First-principles data

(110)-oriented β-GaN surface, 11.3 Å film by DFT (PBE) -> valence band maximum below the vacuum level 5.79 eV [expt.: GaN (P63mc): ionisation energy = 7.5 eV (p-type; sum of electron affinity and band gap)]